DFT results

DFT (PBE) gives BST 50/50 (BaSrTi2O6) [R3m] (remark: doubtful: the cell and its end members may not have kept one structure) a ΔE_mix vs. R3m BaTiO3 and R3m SrTiO3 of 9.360 meV/atom.